First-principles data

## CoSbS (space group P213), -0.5% uniaxial strain along [001]
PBE0 results
remark: doubtful: the step to a band edge, which was taken from another method's bands, may not hold here
calculated band gap: 2.23 eV
experimental value: unstrained CoSbS (phase not stated): band gap = 0.69 eV (from high-temperature resistivity, resistivity Arrhenius fit)